Calculated properties

Q: What does r2SCAN+rVV10 give for perovskite SrTiO3 with 1 Sr replaced by La and 1 Ti by Al in a supercell of 4 formula units (lowest-energy configuration found, zero stress, space group P2, pseudocubic axes with a ≤ b ≤ c) (remark: this method missed its lab check; functionals disagree on whether it's polar; omits the quantum motion that keeps real SrTiO3 non-polar)?
A: The frequency of the soft mode polarized along a is 37 1/cm, the frequency of the b-polarised soft phonon is 91 1/cm, the soft-mode frequency along the c axis is 149 1/cm, the soft-mode fraction of the ionic dielectric tensor component ε_ion,aa is 0.26, the proportion of the ionic dielectric response along b arising from the soft phonon is 0.15 and the relative weight of the soft mode in the phonon part of the permittivity (E ∥ c) is 0.16.